{"formula": "orthorhombic SnCl3Br", "sg": "Pmn21", "xc": "TM", "remark": "doubtful: it includes the strain energy of another functional's geometry", "E_f [eV/atom]": -1.02}
{"formula": "tetragonal LaVSe4", "sg": "I41/a", "xc": "GW (G₀W₀@r²SCAN)", "theoretical E_gap [eV]": 1.38}
{"formula": "rock-salt CoO", "sg": "Fm-3m", "case": "-1.6% biaxial strain in the (110) plane", "xc": "PBEsol+SOC", "remark": "not the ground state", "magnetization M [Bohr magnetons per atom]": 1.34}
{"formula": "CsRbAs2O5", "sg": "P1", "xc": "DD-r²SCANH", "theoretical E_gap [eV]": 6.89}
{"formula": "RbIF", "sg": "I4/mmm", "xc": "DFT-r2SCAN", "GH [GPa]": 4.89, "VRH-averaged elastic modulus E [GPa]": 13.59, "elastic modulus C11 [GPa]": 32.61, "elastic modulus C12 [GPa]": 7.92, "elastic modulus C13 [GPa]": 12.99}
{"formula": "monoclinic Li2CdTe2", "sg": "P21/m", "xc": "DFT (LDA)", "remark": "doubtful: it includes the strain energy of another functional's geometry", "E_f [eV/atom]": -0.61}
{"formula": "tetragonal Ti2FePt9", "sg": "P4/mmm", "xc": "DFT-HSE06", "remark": "not the ground state", "density of states within about 0.4 eV of the Fermi energy [states/eV per atom]": 0.338, "DOS spin polarization near EF [%]": -28.55, "largest local magnetic moment (spin contribution) [Bohr magnetons]": 3.871}
{"formula": "tetragonal TiCuAl2", "sg": "P4/mmm", "case": "on the lattice of TiPtAl2", "xc": "PBEsol+DMFT", "highest long-lived on-site d-electron moment in the paramagnetic (PM) phase [Bohr magnetons]": 0.238, "maximum equal-time d-shell moment [Bohr magnetons]": 1.639, "mass enhancement m*/m": 1.181}
{"formula": "monoclinic SnMoS2Se2", "sg": "Pm", "case": "at 4 GPa", "xc": "r²SCAN+rVV10", "volume per atom [A^3/atom]": 20.8}
{"formula": "orthorhombic ordered CaMgSi0.5Ge0.5", "sg": "Pmc21", "xc": "DFT-r2SCAN", "volume per atom [A^3/atom]": 22.9}
{"formula": "tetragonal Ni4BSi", "sg": "P4/mmm", "xc": "LAK", "density of states within about 0.2 eV of the Fermi energy [states/eV per atom]": 0.291}
{"formula": "hexagonal WTeO6", "sg": "P6/mmm", "case": "+1.2% biaxial strain in the (11-20) plane", "xc": "DFT-r2SCAN", "energy relative to the unstrained structure [meV per atom]": 5.723, "avg. in-plane stress (+ = tension) [GPa]": 5.480}